{"compound": "Ge1 Si1", "space_group": "Pmma", "system": "(010) biaxial strain, ε = +4.5%", "method": "r2SCAN", "lattice constant a [Å]": 4.097, "lattice constant b [Å]": 3.864, "lattice constant c [Å]": 5.793, "density [g/cm³]": 3.647, "mean distance to the nearest neighbour [Å]": 2.434, "shortest distance from Si to its first shell of neighbours [Å]": 2.434}
{"compound": "Ge3SnO8", "space_group": "P2/m", "method": "PBEsol", "shear modulus (Hill average) [GPa]": 117.1, "Young's modulus (Hill average) [GPa]": 298.3, "Poisson's ratio (Hill average)": 0.274, "longitudinal speed of sound in a polycrystal [km/s]": 7.684, "transverse speed of sound in a polycrystal [km/s]": 4.289}
{"compound": "PtAg5 intermetallic", "space_group": "P-6m2", "method": "PBEsol", "formation energy [eV per atom]": 0.00}
{"compound": "LaNi2P2 (lanthanum nickel phosphide)", "space_group": "I4/mmm", "system": "at 2.5 GPa", "method": "r2SCAN", "change in volume [%]": -2.099}